Simulation summary

Within PBEsol, Ca2NiN2 [No. 139] (strained +3.6% in shear between [001] and [110]) (remark: doubtful: it relaxed to a cell whose proportions differ from the given one's by over 8%) is found to have a highest spin magnetic moment among all atomic sites of 0.912 μB, an elastic strain energy of 2.215 meV atom⁻¹ and a shearing stress of 1.326 GPa.